[PBE0-D3(BJ) on r2SCAN+rVV10 geometries] low-density a-SiO2, one HCl molecule, at one cell's bottleneck, in a ring of 8 Si and 8 O atoms, centred 2.35 Å from the nearest atom of the undisturbed glass, closest contact H to O 1.83 Å (remark: not checked against measurements; the glass is a bond-switching model; the top is approximate, as no saddle converged): energy barrier for permeation from the gas phase to the highest saddle point on the most favourable path through the glass = 0.69 eV, diffusion barrier (highest point on the lowest-barrier path through the glass, relative to the lowest-energy site) = 1.10 eV
[r2SCAN] amorphous InGaZnO4 with a low mass density of 4.75 g cm⁻³, O atom (bonded to 2 In and 2 Zn at 1.90 to 2.20 Å), defect-free, quenched sample 3 (remark: such values missed their lab check; a learned potential made the glass): ¹⁷O quadrupole coupling C_Q (eQV_zz/h) = 1.42 MHz, quadrupolar asymmetry = 0.76